Task: estimate the optB86b-vdW result for trigonal Ag3AlGa2S6 (P31m).
Answer: formation energy referenced to the P3m1 phases of AgAlS2 and AgGaS2 1.671 meV per atom